Calculated properties

Calculations on V_O defect in amorphous In-W-Zn oxide, In/W/Zn = 3/1/2 (EF = E_CBM, μ = ½E(O2)) with DD-PBE0 (remark: a learned potential made the glass; not checked against measurements; single trapped electrons weren't searched, and may be lower in hybrids) yield a root-mean-square deviation of the formation energy from its site average, charge +2 of 0.50 eV.
With HSE06 (relaxed in HSE06), we obtain for fluorine substituting for oxygen in amorphous indium zinc oxide with In:Zn = 2:1 (EF at the CBM, chemical potentials referenced to ½F2 and ½O2) (remark: a learned potential made the glass; not checked against measurements; some sites trap no further electrons) a root-mean-square deviation of the formation energy from its site average, charge +1 of 0.25 eV.
With HSE06, we obtain for a-InGaZnO (In:Ga:Zn = 2:1:2) with one O atom replaced by F (EF at the CBM, chemical potentials referenced to ½F2 and ½O2) (remark: a learned potential made the glass; not checked against measurements; some sites trap no further electrons) a root-mean-square deviation of the formation energy from its site average, charge +1 of 0.37 eV.
Calculations on O interstitial in amorphous In-Ga-O (In:Ga = 1:5) (EF = E_CBM, μ = ½E(O2)) with HISS (remark: a learned potential made the glass; not checked against measurements, and a related check on crystals missed) yield a root-mean-square deviation of the formation energy from its site average, charge 0 of 0.13 eV and a root-mean-square deviation of the formation energy from its site average, charge -2 of 0.42 eV.
With DD-PBE0, we obtain for Cl on O's site in amorphous In-Ga-Zn oxide (In:Ga:Zn = 2:3:1) (Fermi level at the conduction band minimum, against ½Cl2 and ½O2) (remark: a learned potential made the glass; not checked against measurements) a root-mean-square deviation of the formation energy from its site average, charge +1 of 0.35 eV.
With HSE06, we obtain for Cl on O's site in amorphous In-Ga-Zn oxide (In:Ga:Zn = 5:1:6) (Fermi level at the conduction band minimum, against ½Cl2 and ½O2) (remark: a learned potential made the glass; not checked against measurements; the sites that gave a value needn't be typical; some sites trap no further electrons; some of its traps are shallow in r2SCAN, and may ionise in a larger cell) a root-mean-square deviation of the formation energy from its site average, charge -1 of 0.42 eV.
Calculations on chlorine substituting for oxygen in amorphous gallium zinc oxide with Ga:Zn = 1:2 (EF at the CBM, chemical potentials referenced to ½Cl2 and ½O2) with r2SCAN (remark: a learned potential made the glass; not checked against measurements) yield a root-mean-square deviation of the formation energy from its site average, charge +1 of 0.33 eV.
Calculations on H interstitial in amorphous In-Sn-O (In:Sn = 5:1) (EF = E_CBM, μ = ½E(H2)) with HSE06 (remark: a learned potential made the glass; not checked against measurements; some of its traps are shallow in r2SCAN, and may ionise in a larger cell) yield a root-mean-square deviation of the formation energy from its site average, charge -1 of 0.58 eV.